DFT results

Compound, Space group, Case, expt., Functional, Result
Cu3VO6, No. 36, -, -, r2SCAN+U, D_calc 4.49 g/cm³; E_hull (compound itself excluded from the hull) 64 meV/atom
YCr(BO3)2, R-3, -, -, r2SCAN+rVV10, D_calc 4.25 g/cm³; E_hull (compound itself excluded from the hull) 18 meV/atom; cohesive energy E_c 6.76 eV per atom
Ti4Ta2C5F, No. 12, -, -, r2SCAN, D_calc 8.07 g/cm³; cohesive energy E_c 7.33 eV per atom; density of states at the Fermi level 0.264 per eV per atom
MnFePd6, No. 123, -, -, r2SCAN, D_calc 10.66 g/cm³; E_hull (compound itself excluded from the hull) 0 meV/atom; cohesive energy E_c 4.33 eV per atom; density of states at the Fermi level 0.65 per eV per atom
Co2Cu3, No. 166, -, -, r2SCAN, D_calc 9.09 g/cm³; E_hull (compound itself excluded from the hull) 105 meV/atom; cohesive energy E_c 4.13 eV per atom; density of states at the Fermi level 0.50 per eV per atom
Ru27Si26, Pm-3m, no spin, -, r2SCAN, D_calc 8.68 g/cm³; cohesive energy E_c 6.15 eV per atom; density of states at the Fermi level 0.175 per eV per atom
Y5SnS4, No. 87, -, -, r2SCAN+rVV10, D_calc 5.04 g/cm³; E_hull (compound itself excluded from the hull) 47 meV/atom; cohesive energy E_c 5.75 eV per atom; density of states at the Fermi level 0.35 per eV per atom
Ga3AlN4, P-4m2, -, -, r2SCAN, D_calc 5.45 g/cm³; E_hull (compound itself excluded from the hull) 13 meV/atom; cohesive energy E_c 4.79 eV per atom
CuGeAsTe, No. 24, -, -, r2SCAN+rVV10, D_calc 5.86 g/cm³; E_hull (compound itself excluded from the hull) 43 meV/atom; cohesive energy E_c 3.48 eV per atom
Y2Ir2Si, C2/c, -, -, r2SCAN, D_calc 9.94 g/cm³; E_hull (compound itself excluded from the hull) 23 meV/atom; cohesive energy E_c 6.46 eV per atom; density of states at the Fermi level 0.67 per eV per atom
Ca8CdZnFe6Si16O48, C2, -, -, r2SCAN+U, D_calc 3.74 g/cm³; E_hull (compound itself excluded from the hull) 5 meV/atom
Zr4Sb3, No. 220, -, -, r2SCAN+rVV10, D_calc 7.60 g/cm³; E_hull (compound itself excluded from the hull) 44 meV/atom; cohesive energy E_c 5.43 eV per atom; density of states at the Fermi level 0.71 per eV per atom
Al2Se3, No. 166, -, Al2Se3 (α): density = 3.9 g/cm³ (300 K), r2SCAN+D4, D_calc 4.47 g/cm³; E_hull (compound itself excluded from the hull) 83 meV/atom
Ca7AlRu16O48, No. 8, -, -, r2SCAN, D_calc 5.06 g/cm³; E_hull (compound itself excluded from the hull) 45 meV/atom; cohesive energy E_c 5.17 eV per atom
Sr3Ag2Sn3, Cmcm, -, -, r2SCAN+rVV10, D_calc 6.04 g/cm³; E_hull (compound itself excluded from the hull) 33 meV/atom; cohesive energy E_c 3.43 eV per atom; density of states at the Fermi level 0.44 per eV per atom
NdNiSn, Pnma, -, -, r2SCAN, D_calc 8.21 g/cm³; E_hull (compound itself excluded from the hull) -11 meV/atom; density of states at the Fermi level 0.78 per eV per atom
ordered KTe0.5Se1.5, No. 14, -, -, r2SCAN+rVV10, D_calc 3.55 g/cm³; E_hull (compound itself excluded from the hull) 8 meV/atom; cohesive energy E_c 2.91 eV per atom
Hg5Se, C2/m, -, -, r2SCAN+rVV10, D_calc 11.94 g/cm³; cohesive energy E_c 1.11 eV per atom; density of states at the Fermi level 0.28 per eV per atom
ZnS, No. 186, -, "ZnS (phase not stated): density = 4.09 g/cm³ (Irtran 2), cohesive energy = 145.8 kcal/mol, or 3.161 eV per atom (atomization energy per formula unit)", r2SCAN, D_calc 4.13 g/cm³; E_hull (compound itself excluded from the hull) -599 meV/atom; cohesive energy E_c 3.19 eV per atom
Sr11CdV24O72, No. 6, -, -, r2SCAN, D_calc 4.29 g/cm³; E_hull (compound itself excluded from the hull) 5 meV/atom; cohesive energy E_c 5.90 eV per atom
TbCrTeO6, No. 163, -, -, r2SCAN+U, D_calc 6.48 g/cm³; E_hull (compound itself excluded from the hull) -12 meV/atom
La4Pt3Te, No. 63, -, -, r2SCAN+rVV10, D_calc 9.69 g/cm³; E_hull (compound itself excluded from the hull) 54 meV/atom; cohesive energy E_c 6.06 eV per atom; density of states at the Fermi level 0.70 per eV per atom
CuSi35C36, No. 156, -, -, r2SCAN, D_calc 3.29 g/cm³; E_hull (compound itself excluded from the hull) 69 meV/atom; cohesive energy E_c 6.35 eV per atom
Zr8Mo15O60(SeO4), No. 8, -, -, rev-vdW-DF2, D_calc 3.89 g/cm³; E_hull (compound itself excluded from the hull) 18 meV/atom